Cl at the coincidence-site interface joining W(001) to TiN(001), interfacial solute density of one atom per 0.80 nm², 8:9 surface cells in coincidence at 45°, TiN side strained by -0.2% and -0.2% by DFT (r2SCAN) (remark: not checked against measurements; an idealized interface, with no sites tried inside the TiN; a lower, rearranged form isn't counted) -> solute segregation energy to the free W fracture surface relative to a substitutional site in bulk W (negative if bound) -7.98 eV
bcc W Σ3 (111)[1-10] symmetric tilt grain boundary containing Mo solute, solute coverage of one atom per 0.70 nm² by DFT (r2SCAN) (remark: not checked against measurements) -> E(solute at its as-cleaved free-surface site) − E(solute on a substitutional site in bulk W) -0.12 eV